amorphous In-Ga-O with In:Ga = 2:1, O atom (bonded to 2 In and 1 Ga; 3.64 Å from the defect) at interstitial H (charge -1; as H on metal; nearest metals In at 1.8 Å, Ga at 2.5 Å, Ga at 2.8 Å, Ga at 2.9 Å and Ga at 3.0 Å) by HSE06 on r2SCAN geometries (remark: such values missed their lab check; a learned potential made the glass; usually not the lowest form at this charge; includes a lasting rearrangement of the glass) → ¹⁷O C_Q 5.36 MHz
amorphous In-Zn-O with In:Zn = 5:1, O atom (bonded to 3 In and 2 Zn; 3.33 Å from the defect) at an O vacancy (charge +2; the missing O was bonded to 4 In; nearest metals In at 2.4 Å, In at 2.4 Å, In at 2.5 Å, In at 2.6 Å and Zn at 3.7 Å) by HSE06 on r2SCAN geometries (remark: such values missed their lab check; a learned potential made the glass) → ¹⁷O C_Q 2.86 MHz